First-principles data

the splitting of adsorbed MoOBr into adsorbed MoBr and one O adatom on the Si-terminated (112) face of tetragonal MoSi2 precovered with oxygen at an areal density of 12.1 atoms/nm² (1.24 nm² cell) was studied in harmonic transition-state theory on rev-vdW-DF2 (remark: this method missed its lab check on clean surfaces' barriers; the surface itself rearranges; the layer rearranges into a higher form than its reference, and a lower one may exist; the layer has a lower arrangement that the search missed; the barrier may be too high, as the path starts above the reactants' lowest state; may include a further rebuilding of the surface; may be too fast, as any rise to the separated fragments isn't counted), where its base-10 logarithm of the forward reaction rate constant in s⁻¹ at 200 °C equals -12.3, its base-10 logarithm of the forward reaction rate constant in s⁻¹ at 300 °C equals -7.9 and its base-10 logarithm of the forward reaction rate constant in s⁻¹ at 400 °C equals -4.8. Within PBEsol, wurtzite Al0.75Sc0.25N with P on 8.33% of the anion sites (stress-free, one quasi-random Al36Sc12P4N44 cell, single domain) (remark: not checked against measurements) is found to have a piezoelectric tensor component e33 of 2.36 C/m², a piezoelectric tensor component e31 of -0.65 C/m², a piezoelectric tensor component e15 of -0.23 C/m² and an e31,f of -1.81 C/m². Within r²SCAN+rVV10, the band of the Si-O stretch of OH bonded to Si (mixed with the motion of the slab's own bonds; the higher in wavenumber of 2 such; 2 modes per cell) at the reacting site after the step O-H* + Hf(NEtMe)4 → O-Hf(NEtMe)3* + HNEtMe on amorphous SiO2 surface model (OH coverage = 4.1 nm⁻²) (1.5 nm² cell) (remark: such values missed their lab check in r2SCAN+rVV10; one small patch, and a learned potential made the glass; the product may have lower forms) is found to have a harmonic freq. (intensity-weighted avg.) of 980 cm-1 and a ν̃_harm with H replaced by ²H of 973 cm-1. A Ga atom (bonded to 4 O at 1.83 to 1.91 Å) in Ga2O3 in the amorphous phase (defect-free, quenched sample 2) was studied in r²SCAN with semicore states (remark: such values missed their lab check; a learned potential made the glass), where its ⁷¹Ga NMR quadrupolar coupling parameter C_Q equals 17.2 MHz. Within optB88-vdW//r²SCAN+rVV10, the reaction Mo(C6H6)2 → C12H11Mo* + H* (by C-H scission) at a full inhibitor layer of butanethiol (bound by BuSH → C4H9* + S* + ½ H2; 2.7 per nm²), less one molecule per cell, on pristine W(110) (1.48 nm² cell) (remark: not checked against measurements; a higher saddle may lie on the way; a spectator ligand has slipped on or left its metal; a structure isn't fully relaxed; an unconfirmed saddle; the inhibitors move aside, over an unknown barrier) is found to have an apparent barrier (transition state vs. separated reactants) of -1.96 eV and a shift of the transition-state energy by the inhibitor, inhibited less uninhibited surface, each at its best site of 0.90 eV. The reaction Mn(CH3)2* → Mn vacancy + Mn(CH3)2(g) at a top Mn atom (originally bonded to 5 Cl) on MnCl2(10-14) facet (1.58 nm² cell) was studied in r²SCAN+rVV10 (remark: not checked against measurements; a state may be metastable), where its desorption energy of the etching product equals 1.88 eV. the dissociation of gaseous NBr into N and Br atoms was studied in B2GP-PLYP-D3(BJ)//ωB97X-D3(BJ) (remark: not checked against measurements), where its BDE(0 K) equals 2.04 eV. Within HSE06 on r²SCAN geometries, an O atom (bonded to 1 In, 1 Ga and 1 Zn; 3.32 Å from the defect) at interstitial H (charge +1; as a hydroxyl; nearest metals Ga at 2.3 Å, Zn at 2.4 Å, Ga at 2.5 Å, Zn at 2.7 Å and Ga at 2.9 Å) in amorphous In-Ga-Zn oxide (In:Ga:Zn = 1:2:1) (remark: such values missed their lab check; a learned potential made the glass) is found to have a ¹⁷O quadrupolar coupling constant C_Q of 4.81 MHz.